Calculated properties

the gas-phase silylation TS for SnCl4 + SiHCl3 → Sn(SiCl3)Cl3 + HCl (singlet path) was studied in ωB97X-D3(BJ), where its r_Sn–Cl (breaking bond) equals 2.57 Å, its Sn-Cl Mayer bond order (breaking bond) equals 0.58, its r_H–Si (breaking bond) equals 1.86 Å, its H-Si Mayer bond order (breaking bond) equals 0.28, its distance between the Sn and Si atoms of the bond being made equals 2.82 Å and its Mayer bond order of the forming Sn-Si bond equals 0.55.
gaseous SnCl(OH)⁺ (doublet, cation of: chloro(hydroxo)tin) was studied in ωB97X-D3(BJ), where its r(Sn-Cl) equals 2.251 Å, its r(Sn-O) equals 1.918 Å and its ∠Cl–Sn–O equals 113 deg.
Within PBE0-D3(BJ), gaseous SnCl3I is found to have a Sn-L bond length (L bound through Cl) of 2.299 Å, a Sn-L bond length (L bound through I) of 2.638 Å, an intrinsic atomic orbital charge on the central Sn of 1.13 e and a Bader charge of the central Sn atom of 1.88 e.